Computed values

bare Ir(111), surface Ir atom (bonded to 9 Ir, and to Si of the adsorbate; 0.1 Å above the adsorbate-free surface's top heavy atom) beside reacted SiHCl3 (split into Cl2Si (on Ir), H (on Ir) and Cl (on Ir)), coverage 0.98 per nm²; RPBE ΔSCF on r²SCAN+rVV10 geometries (remark: its lab check passed, but had no case like this; other products may be lower); Ir 4f7/2 XPS peak position on a Fermi-referenced binding-energy scale calibrated with one measured line 60.49 eV; Ir 4f7/2 relative binding energy (substrate line set to zero) -0.32 eV